Computed values

Task: estimate the DFT (r2SCAN) result for Ti3ZnCN (P-3m1).
Answer: absorption cross section per unit volume of a small sphere in water from 400 to 700 nm 16 μm²/μm³ and absorption cross section per unit volume of a small sphere in water from 700 to 1350 nm 5.7 μm²/μm³